DFT results

Compound, Symmetry, System, Method, "Shift of the outer Ga atoms toward the vacuum, relative to the slab midplane [Å]"
(011) ordered In0.5Ga1.5O3 surface, "P-1, #2", terminated by Ga over O, DFT-r2SCAN, -0.65